DFT results

Al0.8125Ga0.1875P/GaP on Al0.6875Ga0.3125P(110)
functional: HSE06 + spin-orbit coupling
CBM of GaP relative to Al0.8125Ga0.1875P: 0.463 eV
VBM of Al0.8125Ga0.1875P relative to GaP: -0.493 eV
computed band gap Eg of Al0.8125Ga0.1875P: 2.24 eV
computed band gap Eg of GaP: 2.21 eV

NiSi2(111)/GaTe monolayer contact
functional: r2SCAN+rVV10 with HSE06 band edges
remark: this method failed a lab check: a barrier's change between two contacts, against spectra
Ec − EF at the interface: 0.936 eV
EF − Ev at the interface: 1.19 eV

IrSi(101) on a CuAl(11-2) substrate
functional: r2SCAN+rVV10
interfacial work of separation: 2.84 J/m^2
minimum atom–atom distance between film and substrate: 2.30 Å
ΔΦ (IrSi relative to CuAl): 0.805 eV

KCl(110) on an InS(100) substrate
functional: r2SCAN+rVV10
interfacial work of separation: 0.247 J/m^2
minimum atom–atom distance between film and substrate: 2.50 Å
interfacial dipole: -1.72 eV

TaSi2(0001) on a trigonal SiO2(10-10) substrate
functional: r2SCAN+rVV10
minimum atom–atom distance between film and substrate: 1.67 Å

Ti4O5(001) on CsPbF3(100)
functional: r2SCAN+rVV10 with HSE06 band edges
remark: this method failed a lab check: a barrier's change between two metals on one substrate
Ec − EF at the interface: -0.353 eV
EF − Ev at the interface: 3.11 eV

bcc W(110) on InBr(010), lattice match 2
functional: r2SCAN+rVV10 with HSE06 band edges
remark: this method failed a lab check: a barrier's change between two metals on one substrate
Ec − EF at the interface: 0.341 eV
EF − Ev at the interface: 0.965 eV

Ge/Si heterojunction on a (110) Si0.125Ge0.875 substrate
functional: HSE06 + spin-orbit coupling
CBM of Si relative to Ge: -0.430 eV
VBM of Ge relative to Si: 0.633 eV
computed band gap Eg of Ge: 0.676 eV
computed band gap Eg of Si: 0.878 eV
observed: the interface of Si with Ge: conduction band offset 0.24 eV (in size, 298 K, n-Ge on p-Si heterojunction, capacitance-voltage), valence band offset 0.74 eV (Ge's edge is the higher, (100) face, pseudomorphic, strained Ge on Si substrate; derived using calculated deformation potentials, core-level photoemission)

MgO(100) on a Ba3In2O6(001) substrate
functional: r2SCAN+rVV10
interfacial work of separation: 0.814 J/m^2
minimum atom–atom distance between film and substrate: 2.12 Å
interfacial dipole: 1.37 eV

Se(10-10)/Cu2CdGeS4(110) junction
functional: r2SCAN+rVV10 with HSE06 band edges
VBM of Se relative to Cu2CdGeS4: -0.266 eV
CBM of Se relative to Cu2CdGeS4: -0.388 eV

GaP(110)/CaMoO4(001) junction, lattice match 2
functional: r2SCAN+rVV10 with HSE06 band edges
VBM of GaP relative to CaMoO4: 3.39 eV
CBM of GaP relative to CaMoO4: 0.785 eV

ZrGeTe4(010)/SrZn2P2(0001) junction
functional: r2SCAN+rVV10 with HSE06 band edges
VBM of ZrGeTe4 relative to SrZn2P2: -0.150 eV
CBM of ZrGeTe4 relative to SrZn2P2: -0.958 eV

Ba3V2O8(01-12)/Rb2O(110) junction, lattice match 2
functional: r2SCAN+rVV10 with HSE06 band edges
VBM of Ba3V2O8 relative to Rb2O: -3.45 eV
CBM of Ba3V2O8 relative to Rb2O: -0.852 eV

Al(111) on a PbF2(111) substrate
functional: r2SCAN+rVV10
remark: this method failed a lab check: work of separation
interfacial work of separation: 0.764 J/m^2

Ni5Ge3(100) on BaS(100)
functional: r2SCAN+rVV10 with HSE06 band edges
remark: this method failed a lab check: a barrier's change between two metals on one substrate
Ec − EF at the interface: 1.17 eV
EF − Ev at the interface: 1.90 eV

Zn0.375Cd0.625S/Hg0.1875Zn0.8125S0.5625Se0.4375 heterojunction on a (001) GaAs substrate
functional: HSE06 + spin-orbit coupling
CBM of Hg0.1875Zn0.8125S0.5625Se0.4375 relative to Zn0.375Cd0.625S: 0.0983 eV
VBM of Zn0.375Cd0.625S relative to Hg0.1875Zn0.8125S0.5625Se0.4375: -0.487 eV
computed band gap Eg of Zn0.375Cd0.625S: 2.43 eV
computed band gap Eg of Hg0.1875Zn0.8125S0.5625Se0.4375: 2.04 eV

RbHoO2(0001) on a SrGd2O4(100) substrate
functional: r2SCAN+rVV10
interfacial work of separation: 1.01 J/m^2
minimum atom–atom distance between film and substrate: 2.66 Å
interfacial dipole: -2.61 eV

MgB4(101) on a TiO2(100) (P4_2/mnm) substrate
functional: r2SCAN+rVV10
interfacial work of separation: 1.68 J/m^2
minimum atom–atom distance between film and substrate: 1.47 Å
interfacial dipole: -2.48 eV

Al0.25Ga0.75N/GaN heterojunction on a (10−10) ZnO substrate
functional: HSE06 + spin-orbit coupling
remark: this method failed a lab check: barrier for holes
VBM of Al0.25Ga0.75N relative to GaN: -0.150 eV

film of Ir3Pt on SiO2
functional: r2SCAN with HSE06 band edges
remark: a learned potential made the glass; doubtful
EF − Ev at the interface: 4.10 eV

P6/mmm ThIr5(10-10) on P-1 HfZrO4(101) [baddeleyite (-101)]
functional: r2SCAN+rVV10 with HSE06 band edges
remark: this method failed a lab check: a barrier's change between two metals on one substrate
Ec − EF at the interface: 1.29 eV
EF − Ev at the interface: 4.07 eV

hexagonal NbN(10-10) on a GaSb(110) substrate
functional: r2SCAN+rVV10
minimum atom–atom distance between film and substrate: 1.98 Å
interfacial dipole: 1.29 eV

SiSe (space group Pnma, No. 62)
functional: r2SCAN+rVV10
volume: 21.6 A^3/atom

Ta3AlC2(0001) on SrBi2Ta2O9(110)
functional: r2SCAN+rVV10 with HSE06 band edges
remark: this method failed a lab check: a barrier's change between two metals on one substrate
Ec − EF at the interface: 0.786 eV
EF − Ev at the interface: 2.95 eV

ZrNI/In2Se3-tet van der Waals heterostructure
functional: r2SCAN+rVV10
adhesion energy: 13.2 meV/Å^2
d_int: 3.65 Å
interfacial dipole: -0.0653 eV

ZnIn2Se4(100) on a cubic SrZrO3(100) substrate
functional: r2SCAN+rVV10
interfacial work of separation: 0.353 J/m^2
minimum atom–atom distance between film and substrate: 2.81 Å
interfacial dipole: 0.913 eV

Fm-3m InTe(110) on Pmmm KAuO2(010), fit 2
functional: r2SCAN+rVV10 with HSE06 band edges
remark: this method failed a lab check: a barrier's change between two metals on one substrate
Ec − EF at the interface: 1.96 eV
EF − Ev at the interface: 0.939 eV

P-3m1 SnSe2(0001) on Fd-3m Si(111)
functional: r2SCAN+rVV10
minimum atom–atom distance between film and substrate: 2.30 Å

film of ZrB2 on CdSe(000-1)
functional: r2SCAN with HSE06 band edges
remark: this method failed a lab check: a barrier's change between two contacts on one III–V crystal; this method failed a lab check: a barrier's change between two nitrides or other such compounds on Si or Ge
Ec − EF at the interface: 0.169 eV
EF − Ev at the interface: 1.25 eV

cubic SrZrO3(100) on a BaSnO3(100) substrate
functional: r2SCAN+rVV10
interfacial work of separation: 3.17 J/m^2
minimum atom–atom distance between film and substrate: 2.01 Å
interfacial dipole: -0.971 eV

Nb3Au(100) on a MgS(100) substrate
functional: r2SCAN+rVV10
remark: this method failed a lab check: work of separation
interfacial work of separation: 1.44 J/m^2

NaNbO3/Ca0.5Pb0.5Hf0.25Ge0.75O3 heterojunction on a (001) LaGaO3 substrate
functional: a dielectric-dependent hybrid + spin-orbit coupling
remark: this method failed a lab check: barrier for electrons
CBM of Ca0.5Pb0.5Hf0.25Ge0.75O3 relative to NaNbO3: 1.25 eV